We ran LAK on r²SCAN geometries on an O atom (bonded to 2 In, 1 Ga and 1 Zn; 3.44 Å from the defect) at interstitial H (charge -1; as H on metal; nearest metals Zn at 1.8 Å, In at 1.9 Å, In at 2.8 Å, Ga at 2.8 Å and In at 3.1 Å) in InGaZnO₄ in a low-density amorphous state at 5.24 g/cm³ (remark: such values missed their lab check; a learned potential made the glass; usually not the lowest form at this charge; the sign means little, as η is near 1) and found that its oxygen-17 quadrupolar coupling C_Q is -1.93 MHz.

We ran r²SCAN ΔSCF on r²SCAN+rVV10 geometries on a Cl atom (in Cl4Mo; bonded to Mo, and to Ru of the surface; one of 3 alike) of reacted MoCl5 (split into Cl4Mo (on Ru) and Cl (on Ru)) on Ru(0001), with a quarter layer of O in hcp hollows (2×2) (coverage 0.99 per nm²) (remark: its lab check passed, but had no case like this; other products may be lower) and found that its Cl 2p3/2 core-level binding energy (CLBE, Fermi-level reference, aligned to one measured peak) is 198.50 eV.